First-principles data

Calculations on MgPt2Ni (space group Cmmm) with r²SCAN yield a unit-cell parameter a of 5.588 Å, a lattice parameter b of 7.159 Å, a cell parameter along the c axis of 2.821 Å, a mass per unit volume of 13.92 g/cm^3, a mean nearest-neighbor separation of 2.673 Å and a shortest Mg nearest-neighbour distance of 2.673 Å.

With PBEsol, we obtain for NaInS2 (space group I-42d, No. 122) an ε(0) of 7.9.

With PET-OMat-S (machine-learned potential), we obtain for wurtzite ZnO (space group P63mc) (+4.5% shear strain between [1-100] and [11-20]) an E(ε) − E(0) of 3.297 meV atom⁻¹ and a shear stress of 1.875 GPa.

Calculations on Cs3AuBr2 (space group I4/mmm) with revTPSS yield a cell volume per atom of 50.0 Å^3/atom.

With HSE06, we obtain for Au2ZnSiTe4 (space group I-4, No. 82) an enthalpy of formation of -0.21 eV atom⁻¹.

Calculations on InGa6P7 (space group R3m, No. 160) (external pressure of 4 GPa) with PBEsol (remark: without LO-TO splitting) yield a highest Γ-point phonon frequency of 406 cm^-1.

Calculations on NaLuTe2 (space group R-3m, No. 166) with PET-OMat-S (machine-learned potential) (remark: without LO-TO splitting) yield a highest Γ-point phonon frequency of 152 cm^-1.

With HSE06, we obtain for MoIrGe (space group F-43m) a compression modulus of 231 GPa.

Calculations on Li2AgIrCl6 (space group P-3m1) with PBEsol yield an enthalpy of formation of -0.95 eV atom⁻¹.

With HSE06, we obtain for Zr2RhGe (space group P21/m, No. 11) (remark: without LO-TO splitting) a highest Γ-point phonon frequency of 226 cm^-1.

Calculations on TiRu7 (space group P-6m2, No. 187) with BEEF-vdW yield a cell volume per atom of 14.2 Å^3/atom.

Calculations on Nb3W2 (space group Fmmm, No. 69) with HSE06 yield a computed electronic band gap of 0.00 eV.

With LDA, we obtain for MgCdZn2Te4 (space group P-42m, No. 111) an enthalpy of formation of -0.49 eV atom⁻¹.

Calculations on ScCdNi4 (space group F-43m, No. 216) with PBEsol (remark: without LO-TO splitting) yield a highest Γ-point phonon frequency of 354 cm^-1.

Calculations on HfS (space group I41md) (-1% biaxial strain in the (001) plane) with r²SCAN yield a strain perpendicular to the (001) plane of 0.738 %.

Calculations on SrCaSn2O6 (space group Amm2, No. 38) with MACE-MPA-0 (machine-learned potential) yield a polycrystalline shear modulus in the Voigt-Reuss-Hill approximation of 63.43 GPa, an E_Hill of 162.1 GPa, a highest phonon frequency at q = 0 for the cell used in the calculation of 657.4 cm^-1, an energy relative to the composition-weighted average of CaSnO3 and SrSnO3 in their Cmcm forms of 6.209 meV atom⁻¹, a Poisson's ratio (Hill) of 0.278 and an aggregate compressional wave velocity VP of 5.959 km s⁻¹.